Relaxed structures from a DFT study of Y on Zr's site next to Y on Zr's site in ZrO2 (P21/c)

They can include metastable forms, forms that only their symmetry keeps from distorting, and reference structures, such as a clean host or a free molecule. Many lattices were held, and may come from another functional. Learned potentials proposed many of the starting structures, and made any amorphous part.

A supercell with the defect (96 O, 2 Y and 46 Zr atoms), relaxed in r2SCAN:
144
Lattice="-4.2917 -10.4497 -5.2508 4.2917 -10.4497 5.2508 -11.1685 5.2249 5.2802" pbc="T T T"
Zr -3.383 -10.222 -3.721
O -4.976 -9.109 -2.728
O -4.504 -11.786 -2.487
O -4.512 -6.579 -2.502
O -7.752 -9.513 -1.86
O -2.659 -14.796 -1.823
O -2.637 -9.555 -1.823
O -2.638 -4.377 -1.815
Zr -6.058 -10.661 -1.523
Zr -6.067 -5.44 -1.519
Zr -3.851 -13.281 -1.104
Zr -8.968 -8.052 -1.088
Zr -3.841 -8.057 -1.097
O -2.101 -17.439 -0.828
O -2.151 -12.175 -0.809
O -7.263 -12.147 -0.776
O -2.121 -6.961 -0.807
O -12.4 -6.94 -0.775
O -7.3 -6.876 -0.718
O -5.423 -14.408 -0.105
O -0.325 -14.4 -0.147
O -10.528 -9.164 -0.092
O -5.41 -9.179 -0.11
O -0.273 -9.165 -0.144
O -10.535 -3.96 -0.094
O -5.397 -3.967 -0.109
O -0.242 -3.958 -0.098
O -0.16 -19.545 -0.04
O -4.932 -11.722 0.136
O -4.928 -6.501 0.119
O -10.064 -6.495 0.152
O -3.087 -13.966 0.801
O -8.176 -8.77 0.776
O -3.081 -8.723 0.809
O -8.16 -3.585 0.79
O -13.303 -3.522 0.821
O -3.075 -3.494 0.815
Zr -1.338 -18.076 1.103
Zr -1.381 -12.859 1.11
Zr -6.499 -12.842 1.127
Zr -11.643 -7.616 1.121
Zr -6.494 -7.621 1.127
Zr -1.37 -7.59 1.09
Zr -11.623 -2.401 1.136
Zr -6.471 -2.412 1.098
Zr -1.337 -2.402 1.084
Zr 0.769 -10.162 1.422
Zr -4.267 -15.466 1.528
Zr 0.892 -15.476 1.534
Zr -4.259 -10.233 1.527
Zr -4.244 -5.008 1.516
Zr 0.889 -5 1.517
Zr -4.242 0.215 1.511
Zr -9.399 -10.208 1.555
Zr -9.4 -5.019 1.573
O -2.564 -16.603 1.839
O -2.554 -11.356 1.835
O -2.534 -6.097 1.822
O -7.658 -0.924 1.846
O -2.53 -0.894 1.809
O -7.704 -11.342 1.871
O -12.84 -6.123 1.853
O -7.779 -6.277 2.055
O -5.827 -14.331 2.527
O -0.684 -14.34 2.504
O -10.988 -9.115 2.541
O -5.812 -9.101 2.513
O -0.766 -9.093 2.474
O -10.96 -3.914 2.534
O -5.831 -3.901 2.525
O -0.691 -3.881 2.511
O -5.805 1.339 2.508
O -0.185 -11.783 2.706
O -5.338 -6.556 2.719
O -0.198 -6.57 2.734
O -5.32 -1.355 2.744
O -5.356 -17.016 2.761
O -10.494 -11.753 2.78
O -5.356 -11.793 2.762
O -10.521 -6.583 2.782
O -10.484 -1.377 2.76
O 1.574 -9.606 3.255
O -8.636 -14.775 3.442
O -3.477 -14.771 3.408
O -3.488 -9.579 3.439
O -8.576 -9.408 3.443
O -8.582 -4.252 3.415
O -3.496 -4.341 3.443
O -8.558 0.919 3.439
Zr -6.927 -15.889 3.75
Zr -12.113 -10.687 3.747
Zr -6.902 -10.669 3.744
Zr -1.772 -10.681 3.728
Zr -12.111 -5.459 3.739
Zr -6.85 -5.366 3.741
Zr -1.761 -5.441 3.739
Zr -6.885 -0.212 3.75
Zr -12.067 -0.23 3.762
Zr 0.487 -13.281 4.136
Zr 0.468 -8.092 4.104
Zr -4.653 -8.048 4.142
Zr -9.804 -13.253 4.174
Zr -4.682 -13.299 4.164
Zr -9.959 -8.097 4.201
Zr -9.812 -2.812 4.164
Zr -4.658 -2.817 4.171
Zr -9.827 2.39 4.182
O 2.213 -12.282 4.376
O -2.937 -6.964 4.439
O -2.966 -12.178 4.47
O -8.116 -12.124 4.491
O -8.102 -1.691 4.467
O -8.421 -6.554 4.799
O -6.177 -9.24 5.123
O -1.094 -9.189 5.126
O -6.252 -3.906 5.151
O -5.757 -6.462 5.274
O -5.752 -11.752 5.394
O -10.949 -11.698 5.397
O -0.621 -11.729 5.356
O -11.036 -6.493 5.377
O -0.616 -6.506 5.369
O -10.95 -1.258 5.384
O -5.763 -1.244 5.395
O -10.886 3.926 5.468
O 1.281 -8.797 5.97
O -9.191 -8.741 6.051
O -3.913 -8.716 6.069
O -3.914 -3.503 6.069
O -9.138 -3.402 6.086
O -9.055 1.708 6.074
O -8.517 -5.97 6.164
Y -7.254 -7.787 6.413
Zr -2.194 -7.617 6.366
Zr -7.354 -2.366 6.373
Zr -5.053 -10.27 6.806
Zr -5.129 -5.021 6.782
O -8.538 -11.346 7.105
O -3.388 -6.107 7.076
O -8.548 -0.868 7.094
O -6.643 -3.82 7.75
O -6.597 -9.238 7.883
O -6.18 -6.576 8
Y -7.731 -5.355 9.077
